According to DFT (PBEsol), Ba4MgAgSn4 in Cm has a crystallographic density Dx of 5.793 g/cm^3, an avg. NN distance rNN of 3.168 angstrom, a unit-cell parameter a of 12.09 angstrom, a length of lattice vector b of 5.125 angstrom, a unit-cell parameter c of 12.28 angstrom and a conventional unit-cell parameter β of 119.4 deg.

At the r2SCAN meta-GGA level, CaCu4As2 in P4_2/mnm shows a crystallographic density Dx of 6.789 g/cm^3, an avg. NN distance rNN of 2.525 angstrom, a unit-cell parameter a of 7.454 angstrom, a unit-cell parameter c of 3.910 angstrom and a mean interatomic distance between arsenic and its 6 nearest neighbouring atoms of 2.476 angstrom.

According to r2SCAN meta-GGA, Hf3Zr5In2Bi2 in Imm2 has a crystallographic density Dx of 9.983 g/cm^3, an avg. NN distance rNN of 3.080 angstrom, a unit-cell parameter a of 5.261 angstrom, a length of lattice vector b of 10.51 angstrom, a unit-cell parameter c of 9.859 angstrom and a mean interatomic distance between hafnium and its 14 nearest neighbouring atoms of 3.304 angstrom.

According to HSE06 hybrid DFT, K2SrZn2Se4 in C2/m has a crystallographic density Dx of 3.891 g/cm^3, an avg. NN distance rNN of 2.735 angstrom, a unit-cell parameter a of 16.36 angstrom, a length of lattice vector b of 4.200 angstrom, a unit-cell parameter c of 8.264 angstrom and a conventional unit-cell parameter β of 113.0 deg.

At the r2SCAN meta-GGA level, Cs4Au4I3Br9 in Amm2 shows a crystallographic density Dx of 5.463 g/cm^3, an avg. NN distance rNN of 2.802 angstrom, a unit-cell parameter a of 11.58 angstrom, a length of lattice vector b of 11.29 angstrom, a unit-cell parameter c of 11.26 angstrom and a mean nearest-neighbour (NN) separation for bromine of 2.474 angstrom.

At the r2SCAN meta-GGA level, BaCuNiP4 in I-4m2 shows a crystallographic density Dx of 5.030 g/cm^3, an avg. NN distance rNN of 2.383 angstrom, a mean interatomic distance between nickel and its 4 nearest neighbouring atoms of 2.220 angstrom and a mean interatomic distance between copper and its 4 nearest neighbouring atoms of 2.288 angstrom.

At the DFT (PBEsol) level, Li5Y3 in Amm2 shows a crystallographic density Dx of 2.582 g/cm^3, an avg. NN distance rNN of 3.092 angstrom, a unit-cell parameter a of 5.154 angstrom, a length of lattice vector b of 7.166 angstrom, a unit-cell parameter c of 10.50 angstrom and a mean interatomic distance between lithium and its 12 nearest neighbouring atoms of 3.298 angstrom.

At the r2SCAN meta-GGA level, Sc4Ni3PtCu4Sn4 in P-43m shows a crystallographic density Dx of 8.338 g/cm^3, an avg. NN distance rNN of 2.719 angstrom, a unit-cell parameter a of 6.341 angstrom, a mean interatomic distance between platinum and its 8 nearest neighbouring atoms of 2.791 angstrom and a mean interatomic distance between nickel and its 8 nearest neighbouring atoms of 2.731 angstrom.

According to r2SCAN meta-GGA, Ta5TiIn2 in I4/mmm has a crystallographic density Dx of 13.24 g/cm^3, an avg. NN distance rNN of 2.855 angstrom, a unit-cell parameter a of 4.826 angstrom, a unit-cell parameter c of 12.73 angstrom, a mean interatomic distance between titanium and its 8 nearest neighbouring atoms of 2.819 angstrom and a mean interatomic distance between tantalum and its 8 nearest neighbouring atoms of 2.872 angstrom.

According to r2SCAN meta-GGA, RuIrO4 in I4_1md has a crystallographic density Dx of 9.418 g/cm^3, an avg. NN distance rNN of 1.947 angstrom, a unit-cell parameter a of 6.338 angstrom, a unit-cell parameter c of 6.273 angstrom, a mean interatomic distance between ruthenium and its 6 nearest neighbouring atoms of 1.971 angstrom and a mean interatomic distance between iridium and its 6 nearest neighbouring atoms of 1.978 angstrom.

At the r2SCAN meta-GGA level, Al5N2AsSb2 in Imm2 shows a crystallographic density Dx of 4.610 g/cm^3, an avg. NN distance rNN of 2.180 angstrom, a unit-cell parameter a of 3.216 angstrom, a length of lattice vector b of 21.61 angstrom, a unit-cell parameter c of 4.989 angstrom and a mean interatomic distance between nitrogen and its 4 nearest neighbouring atoms of 1.925 angstrom.

According to r2SCAN meta-GGA, In4Al2B2Sb5As3 in Imm2 has a crystallographic density Dx of 5.275 g/cm^3, an avg. NN distance rNN of 2.453 angstrom, a unit-cell parameter a of 8.389 angstrom, a length of lattice vector b of 8.464 angstrom, a unit-cell parameter c of 12.13 angstrom and a mean nearest-neighbour (NN) separation for arsenic of 2.414 angstrom.